ordered ZnSn0.5Ge0.5As2 (100) (I-4), 8.6 Å thick layer by HSEsol → ionization potential 5.31 eV
Ba2ZnAsSb (Cmc2_1) by PBEsol → energy of formation -0.89 eV per atom
LaInAl (P31m) by r2SCAN → lattice constant a 7.732 Å, lattice constant c 4.569 Å
MgSnO2 (Aem2), neutral F_i, supercell of 32 atoms by HSE06+D3(BJ) (remark: doubtful: a missing or small moment may come from starting with too little spin, or none) → calculated widest gap near the Fermi level 1.967 eV, calculated gap between filled and empty levels 0.000 eV
LaCuGa (P31m), neutral H interstitial, 27-atom cell by r²SCAN+SOC → density of states within about 0.4 eV of the Fermi level 0.501 states/eV per atom
Pb2Si2GeC3 (Amm2) by vdW-DF2 → volume 19.4 Å³ per atom
ScCrAs2 (R-3m), (11-20) surface, 3.8 Å film by mBEEF (remark: doubtful: it includes the strain energy of another functional's geometry) → surface energy 1.09 J/m²
Ga2S2Te, Bi_Te in a sheet, substitution level 1/12 by r2SCAN → lattice constant a 3.650 Å, height between the outermost atoms 6.707 Å, mean distance from the doped site to its 6 nearest neighbours 3.185 Å, change in area per atom -0.638 %